DFT results

zinc-blende HgSe in F-43m | PBEsol | average lattice thermal conductivity at 300 K: 1.528 W/(m·K) | average lattice thermal conductivity of the isotopically pure crystal at 300 K: 1.532 W/(m·K); vs measured: thermal conductivity 1 W/(m K) (300 K)
Ta₂AuAl in I4/mmm | PBEsol | bulk modulus B_0: 192 GPa